Computed values

HSE06-D3(BJ)//r²SCAN+rVV10 with a ωB97M-V cluster correction gives the etch step (*O)SiF3 + HF(g) + HF(g) → *OH + HF(g) + SiF4(g) (HF breaking the last Si-O back bond, with a second HF as the proton's relay; once the site has reacted with 2 HF) on amorphous SiO2 with 1.4 free OH per nm² (at the Si that starts bonded to F at 1.56, F at 1.57, F at 1.58 and O at 1.59 Å, whose 1.59 Å bond breaks, 1.45 nm² cell) (remark: r2SCAN+rVV10 missed its lab check on barriers; a lower path may exist; one patch of a glass that a learned potential made; one site of one small amorphous model; the barrier may be largely the molecule's release from another site; the surface is metastable, as it has a lower form) a barrier height ΔE‡ above the adsorbed pre-reaction complex of 1.53 eV, a ΔE‡ measured from the separated reactants of 0.33 eV and an activation energy of the reverse reaction starting from the adsorbed products of 1.27 eV.